Formula & Theory & Remark & Cahill-Pohl minimum thermal conductivity at 300 K [W/(m K)] & Cahill-Pohl minimum thermal conductivity at high temperature [W/(m K)] & Longitudinal speed of sound [km/s] & Transverse speed of sound [km/s] \\
\hline
a-Hf$_{0.61}$Zr$_{0.21}$La$_{0.18}$O$_{1.91}$ & r2SCAN+rVV10 & a learned potential made the glass & 0.86 & 0.95 & 4.68 & 2.41 \\
amorphous Zn55Ga28Zr17 oxide & r2SCAN+rVV10 & a learned potential made the glass & 0.96 & 1.1 & 5.08 & 2.61 \\
a-Se$_{95}$Si$_{5}$ & r2SCAN+rVV10 & a learned potential made the glass; its conductivities tend to be high & 0.23 & 0.23 & 1.97 & 1.04 \\
a-Ge$_{28}$Se$_{49}$Si$_{23}$ & r2SCAN+rVV10 & a learned potential made the glass; its conductivities tend to be high & 0.37 & 0.38 & 2.90 & 1.63 \\
amorphous La69Hf18Si13 oxide & r2SCAN+rVV10 & a learned potential made the glass & 0.76 & 0.83 & 4.58 & 2.31 \\
a-As$_{22}$Ge$_{39}$Te$_{39}$ & r2SCAN+rVV10 & a learned potential made the glass; its conductivities tend to be high & 0.33 & 0.33 & 2.70 & 1.49 \\
lanthanum magnesium oxide glass (Mg/(La+Mg) = 0.25) & r2SCAN+rVV10 & a learned potential made the glass & 0.73 & 0.80 & 4.57 & 2.31 \\
a-Ge$_{25}$In$_{16}$Sb$_{11}$Se$_{48}$ & r2SCAN+rVV10 & a learned potential made the glass; its conductivities tend to be high & 0.35 & 0.36 & 2.81 & 1.51 \\
a-In$_{0.69}$Sn$_{0.21}$Zn$_{0.1}$O$_{1.555}$ & r2SCAN+rVV10 & a learned potential made the glass & 0.88 & 0.97 & 4.89 & 2.40 \\
a-Hf$_{0.57}$Al$_{0.31}$Ti$_{0.06}$Zr$_{0.06}$O$_{1.845}$ & r2SCAN+rVV10 & a learned potential made the glass & 1.0 & 1.2 & 5.22 & 2.78 \\
a-In$_{0.48}$Ga$_{0.32}$Sn$_{0.2}$O$_{1.6}$ & r2SCAN+rVV10 & a learned potential made the glass & 0.96 & 1.1 & 5.21 & 2.65 \\
a-Si–N–H (65 at.% Si, 25 at.% N and 10 at.% H, 2.596 g/cc) & r2SCAN+rVV10 & a learned potential made the glass & 1.3 & 1.7 & 8.38 & 4.73 \\